CoAu5, slab model of the (101) surface, about 11 Å thick ({331} on the underlying cubic axes), with Ag for the outermost Au by r2SCAN => DOS within ~0.2 eV of EF 0.433 states/eV per atom, spin polarisation in the vicinity of the Fermi level -25.69 %, maximum atom-resolved spin moment 2.172 Bohr magnetons
CaLa2CSn [P2/m], Ga_Sn, 1 in 6 by r2SCAN => DOS within ~0.4 eV of EF 0.441 states/eV per atom
Rb5NaO2Te [P4/mmm], As_Te, 1 in 4 by r2SCAN+D3(BJ) => total spin magnetic moment of the cell 1 Bohr magnetons, maximum atom-resolved spin moment 0.740 Bohr magnetons
wurtzite zinc telluride [P6_3mc], Fe_Zn, 1 in 18 by PBEsol+DMFT (remark: doubtful: the run may have ended in a false, metastable or unconverged electronic or spin state) => largest persistent d-electron local moment in the paramagnet 3.847 Bohr magnetons, maximum instantaneous local moment of a d shell 3.875 Bohr magnetons
KAgRuF6 [P312], neutral K_i, 27-atom cell, from the pure elements by MACE-MPA-0+D3(BJ) (machine-learned potential) => defect formation energy -3.3 eV
MgCdS2 [P-4m2], neutral S vacancy, 32-atom cell by HSE06 => computed largest energy gap near the Fermi level 2.873 eV, computed gap between the highest occupied and lowest unoccupied levels 2.873 eV
ScPt2Sn [P63/mmc], neutral Pt interstitial, 32-atom cell by r2SCAN => DOS within ~0.4 eV of EF 0.385 states/eV per atom
α-strontium metatantalate, Ca_Sr, 1 in 4 by HSE06 => computed largest energy gap near the Fermi level 4.903 eV, computed gap between the highest occupied and lowest unoccupied levels 4.903 eV [measured: undoped SrTa2O6 (orthorhombic, Pnma): band gap = 4.4 eV]
tungsten telluride [P-6m2] by HSE06 => computed smallest direct gap 1.384 eV
Zr6B2CS3 [C2/m], (100) face, 7.5 Å film by HSE06 (remark: doubtful: it includes the strain energy of another functional's geometry) => surface energy 1.3 J/m²
HfGe6C7 [Imm2] by GFN1-xTB (tight binding) (remark: doubtful) => electron effective mass 3.49 m₀
K2Mg2AsBi [P4mm], Cu_Mg, 1 in 8 by LDA+U (remark: doubtful) => total spin magnetic moment of the cell 0.002 Bohr magnetons, maximum atom-resolved spin moment 0.000 Bohr magnetons